Calculated properties

tetragonal MnFe₃Ni₄ (I4/mmm, no. 139), +0.5% strain applied along the [001] axis by MEAM (force field) -> energy relative to the unstrained cell 0.164 meV/atom, uniaxial stress, positive in tension 0.910 GPa